Calculated properties

Crystal & Space group & Case & Method & Remark & Result \\
\hline
Nb & Im-3m & Ta-O pair (Ta on Nb's site and interstitial O), 108-site supercell, 5.07 Å apart, sharing 1 host neighbour, O beside 6 Nb & DFT-r2SCAN & - & closest O-Nb contact 2.05 Å \\
bilayer of HfSSe (S-Hf-Se from the bottom) in AbC BaC stacking & - & registry given bottom first, anions in caps & HSE06-D3(BJ) on r2SCAN+rVV10 geometries & not checked against measurements & potential step ΔV (upper minus lower vacuum) -109.8 mV \\
gaseous GeH3Br & - & name: bromogermane & G0W0@ωB97X-D3(BJ)//ωB97X-D3(BJ) & not checked against measurements & E$_B$ of occupied level 5 (numbered from the HOMO, degenerate levels grouped) 24.3 eV \\
Al(CH$_3$)$_2$F* → Al(CH$_3$)$_2$* + F* step on Al-terminated D0₂₃-ZrAl$_3$(110) & - & - & optB88-vdW//rev-vdW-DF2 & the same calculation in rev-vdW-DF2 missed its lab check & E$_{TS}$ − E$_{IS}$, with the adsorbed reactant as initial state 0.50 eV; E$_{TS}$ − E(gas-phase reactant) -1.02 eV \\
oxygen-deficient antipolar Pbca ZrO$_2$ with cation fractions of 6.25% La and 6.25% Sc compensated by vacancies at 3.12% of the oxygen positions & - & zero external stress, random alloy modelled by one Zr$_{28}$La$_2$Sc$_2$O$_{62}$ SQS & DFT-r2SCAN & not checked against measurements; a more distorted form of the stress-free polar phase is lower & energy relative to the polar orthorhombic Pca2_1 phase -3.2 meV per formula unit \\
polar orthorhombic (Pca21) HfO2 with Gd on 12.5% of the cation sites and compensating vacancies on 3.12% of the O sites & - & (111) film at +2% biaxial strain, one quasi-random Hf28Gd4O62 cell, uniform polarization reversal with oxygen crossing the cation planes, through Pbcm & HSE06 on r2SCAN+rVV10 geometries & 4f levels left out & theoretical energy gap (at the transition state) 4.99 eV \\
monoclinic HfO$_2$ & P2$_1$/c, #14 & C replacing O paired with Sc replacing Hf, charge state +3, at the O site coordinated by 3 Hf at 2.04–2.14 Å & DFT-r2SCAN & such values missed their lab check, which had only other elements & hafnium 4f initial-state core-level shift (CLS) in binding energy with respect to the pristine crystal, for the one atom with the lower value among 2 inequivalent types 3.0 Å from the center of the defect 0.47 eV; initial-state chemical shift of the hafnium 4f binding energy, referenced to the perfect lattice, for the atom with the higher value of 2 distinct kinds lying 3.0 Å from the centre of the defect 0.68 eV; initial-state Hf 4f BE shift vs. pristine bulk (one atom, 3.3 Å from defect center) 1.07 eV; initial-state Hf 4f BE shift vs. pristine bulk (one atom, 4.1 Å from defect center) 0.88 eV \\
amorphous In-Ga oxide (In:Ga = 1:2) & - & Ga atom (neighbours O at 1.83, 1.83 and 1.84 Å; H at 1.68 Å; nearest metal Ga at 3.00 Å; 1.68 Å from the defect) at an O vacancy holding two H (charge +2; as one H on metal and a hydroxyl; the missing O was bonded to 3 Ga; nearest metals Ga at 2.0 Å, Ga at 2.1 Å, Ga at 2.3 Å, Ga at 2.8 Å and Ga at 3.1 Å) & HSE06 ΔSCF on r2SCAN geometries & not checked against measurements; a learned potential made the glass; without the cell's charged background, about 0.2 eV higher per unit of positive charge & Ga 2p BE shift vs. mean Ga BE of the defect-free film 0.36 eV \\
the aqueous cleavage of the Si-O bond of Si(CH3)2-O in the ring Si(CH3)2O(SiH2O)2 (a cluster model of a low-k organosilicate) by H3PO4 & - & 3 further explicit waters, etchant at 1 mol/L, direct path with no adduct & PBE0-D3(BJ)/SMD//B3LYP-D4 & this method missed its lab check; the change with temperature is unreliable & log10 of the pseudo-first-order Eyring rate constant per bond in s⁻¹ at 80 °C and 1 mol/L etchant -3.4; log10 of the pseudo-first-order Eyring rate constant per bond in s⁻¹ at 160 °C and 1 mol/L etchant -2.3 \\
amorphous Ga-Zn oxide (Ga:Zn = 1:5) & - & O atom (bonded to 1 Ga and 2 Zn; 2.96 Å from the defect) at an O vacancy holding one H (charge +1; as H on metal; the missing O was bonded to 1 Ga and 3 Zn; nearest metals Ga at 1.7 Å, Zn at 2.0 Å, Zn at 2.3 Å, Zn at 2.4 Å and Zn at 3.4 Å) & DFT-r2SCAN & not checked against measurements; a learned potential made the glass; without the cell's charged background, about 0.2 eV higher per unit of positive charge; with the core hole its sign may differ & initial-state O 1s binding energy relative to the average for oxygen in the defect-free film -0.30 eV; initial-state O 1s core-level shift (CLS) from the same atom's binding energy in the pristine structure 0.20 eV \\
wurtzite AlN & - & Y replacing Al paired with a vacancy on the N sublattice, charge +3, atom: Y with 4 N at 2.14 to 2.83 Å, part of the defect & r2SCAN ΔSCF & such values missed their lab check, which had only other elements & Y 3d BE shift referenced to the yttrium-on-aluminum defect with charge 0 2.71 eV; initial-state Y 3d binding-energy shift with respect to the Y_Al defect with charge 0 2.90 eV; final-state component of the Y 3d CLS (vs. Y_Al with q = 0) -0.19 eV \\
amorphous SiO$_2$ with 4.1 OH/nm² & - & band of the bend of OH bonded to Si (mixed with the bend of OH bonded to Ru and Si; the lower in wavenumber of 2 such; one mode per cell) at the reacting site before the step O-H* + O-Ru(EtCp)* → (O)2Ru* + EtCpH (earlier: Ru(EtCp)(dmpd) binds at O-H and loses dmpd as Hdmpd; dmpd = 2,4-dimethylpentadienyl), 1.5 nm² supercell & rev-vdW-DF2 & not checked against measurements; one small patch, and a learned potential made the glass & I$_{IR}$ per cell (E ⊥ surface) 8.7 km/mol \\